With r2SCAN + T-matrix and Boltzmann transport, we obtain for P on Si's site in zinc-blende GeSi (F-43m) (ordered model, charge +1, no free-carrier scattering, 1e20 defects/cm³) (remark: this method missed its lab check on dopants that give free carriers; the real, disordered material conducts heat much less well) a relative lowering of the 300 K lattice thermal conductivity of 8.9 % and an increase in thermal resistivity at 300 K of 0.77 m K/kW.
Calculations on Hᵢ in 4H-silicon carbide (4H structure, charge state -1, defect density 1e20 cm^-3, orientationally averaged, electron-phonon scattering not included) with HSE06 (partly with r2SCAN force constants) + T-matrix and Boltzmann transport (remark: the same calculation in r2SCAN missed its lab check on dopants that give free carriers; the defect's scattering is probably a little low) yield a relative lowering of the 300 K lattice thermal conductivity of 38 % and an increase in thermal resistivity at 300 K of 1.3 m K/kW.
With HSE06 (partly with r2SCAN force constants) + T-matrix and Boltzmann transport, we obtain for Co_Al in zinc-blende aluminium phosphide (F-43m) (1 × 10^20 defects per cm^3, each with charge -1 and 3 unpaired electrons, no phonon scattering by free carriers) (remark: the same calculation in r2SCAN missed its lab check on dopants that give free carriers; the defect's scattering is probably a little low; leaves out scattering by the defect's spin or reorientation) a relative lowering of the 300 K lattice thermal conductivity of 39 % and an increase in thermal resistivity at 300 K of 6.0 m K/kW.
With HSE06 (partly with r2SCAN force constants) + T-matrix and Boltzmann transport, we obtain for Sc_Si in beta-silicon nitride (q = -1, defect density 1×10²⁰ cm⁻³, without phonon-carrier scattering, orientational average) (remark: the same calculation in r2SCAN missed its lab check on dopants that give free carriers; the defect's scattering is probably a little low; this method makes the pure crystal's conductivity far too high; a defect's relative effect may be much too large) a relative lowering of the 300 K lattice thermal conductivity of 60 %.
With PBEsol (partly with r2SCAN force constants) + T-matrix and Boltzmann transport, we obtain for Hᵢ in zinc-blende aluminum arsenide (F-43m) (N_defect = 1e20 cm^-3, charge state +1, free-carrier scattering omitted) (remark: the same calculation in r2SCAN missed its lab check on dopants that give free carriers; the defect's scattering is probably a little low; rough, as an atom is too loosely held to be harmonic) a relative lowering of the 300 K lattice thermal conductivity of 71 % and an increase in thermal resistivity at 300 K of 34 m K/kW.
With HSE06 (partly with r2SCAN force constants) + T-matrix and Boltzmann transport, we obtain for In_Ga in corundum-type gallium(III) oxide (defect charge q = 0, n_def = 1 × 10^20 cm^-3, orientation-averaged) (remark: the same calculation in r2SCAN missed its lab check) a relative lowering of the 300 K lattice thermal conductivity of 4.4 % and an increase in thermal resistivity at 300 K of 3.1 m K/kW.
Calculations on Niᵢ in zinc-blende aluminum antimonide (charge q = 0, n_def = 1×10²⁰ cm⁻³) with r2SCAN + T-matrix and Boltzmann transport (remark: this method missed its lab check) yield a relative lowering of the 300 K lattice thermal conductivity of 55 % and an increase in thermal resistivity at 300 K of 19 m K/kW.
With HSE06 (partly with r2SCAN force constants) + T-matrix and Boltzmann transport, we obtain for Zn_C in cubic diamond (carbon) (1 × 10^20 defects per cm^3, each with charge +1 and 3 unpaired electrons, no phonon scattering by free carriers) (remark: the same calculation in r2SCAN missed its lab check on dopants that give free carriers; leaves out scattering by the defect's spin or reorientation; from a small supercell, whose images affect the defect strongly) a relative lowering of the 300 K lattice thermal conductivity of 75 % and an increase in thermal resistivity at 300 K of 1.2 m K/kW.